monoclinic Ga$_2$O$_3$(100) covered by NbTe$_4$(100) was studied in r²SCAN+rVV10, where its shortest interatomic distance across the interface equals 3.09 angstrom and its interface dipole barrier equals -0.39 eV.

Within r²SCAN+rVV10, Pm-3m TmMg(110) on Imma Zn2SnO4(001) [spinel (100)] is found to have a shortest interatomic distance across the interface of 2.01 angstrom and an interface dipole barrier of -0.11 eV.

Within r²SCAN+rVV10, KNbO$_3$(100) covered by Zr$_3$Al$_3$C$_5$(0001) is found to have a shortest interatomic distance across the interface of 1.76 angstrom and an interface dipole barrier of 0.59 eV.

Within r²SCAN+rVV10, tetragonal HfO$_2$(100) covered by ZrW$_2$(100) is found to have a shortest interatomic distance across the interface of 1.97 angstrom and an interface dipole barrier of 1.28 eV.

Within r²SCAN+rVV10, Pm-3m YAg(110) on P21/c As2Se3(010) is found to have a shortest interatomic distance across the interface of 2.53 angstrom and an interface dipole barrier of -1.59 eV.

SiC$_2$N$_4$(100) covered by Hf$_2$Si(001) was studied in r²SCAN+rVV10, where its shortest interatomic distance across the interface equals 2.10 angstrom and its interface dipole barrier equals -1.50 eV.

Within r²SCAN+rVV10, Fm-3m LaS(100) on 6H SiC(10-10) is found to have a shortest interatomic distance across the interface of 2.50 angstrom.

MnTe(0001) covered by Ni$_2$Si(101) was studied in r²SCAN+rVV10, where its shortest interatomic distance across the interface equals 2.47 angstrom and its interface dipole barrier equals -0.40 eV.

Within r²SCAN+rVV10, SnO$_2$(100) covered by Mo$_2$C(010) is found to have a shortest interatomic distance across the interface of 1.91 angstrom and an interface dipole barrier of -1.64 eV.

Within r²SCAN+rVV10, SiO$_2$(001) (P4$_1$2$_1$2) covered by TaON(100) is found to have a shortest interatomic distance across the interface of 1.65 angstrom and an interface dipole barrier of -1.30 eV.

Within r²SCAN+rVV10, VFeSb(110) covered by Ti$_3$AlN(110) is found to have a shortest interatomic distance across the interface of 2.25 angstrom and an interface dipole barrier of -0.66 eV.

Fm-3m PtSn2(111) on C2/c Y2SiO5(11-1) was studied in r²SCAN+rVV10, where its shortest interatomic distance across the interface equals 2.07 angstrom and its interface dipole barrier equals 1.58 eV.